DFT results

r2SCAN predicts that the (100) surface of MoPt3 (space group I4/mmm) (5.8 Å film) has a surface energy of 2.55 J m-2.

mBEEF gives Sr₃Si₂As₄(001) surface (space group C2/c) (9.3 Å thin film) (remark: doubtful: it includes the strain energy of another functional's geometry) a surface energy of 0.43 J m-2.

PET-OMat-S (machine-learned potential) gives intermetallic NbCoNiAl(110) surface (space group F4̄3m) (8.3 Å thin film) a surface energy of 1.84 J m-2.

PET-MAD-S 1.6 (machine-learned potential) predicts that intermetallic Ti₂Ta(101̄1) surface (space group P6/mmm) (9.1 Å thin film) (remark: doubtful: the cells may differ in a second way, such as a distortion that only some of them made, so their differences needn't come from the stated change) has a surface energy of 2.36 J m-2.